GaRu2Lu (Fm-3m) (partner: Cu(111), face: (0 0 1)) was studied in a learned potential, on a structure that it relaxed and DFT didn't, where its ML force field W_adh for the interface with Cu(111) (MLFF-optimised structure, not re-optimised by DFT) equals 3.59 J m-2 and its wetting ratio with Cu(111) from a machine-learned potential (structure relaxed with that potential, not with DFT) equals 1.01.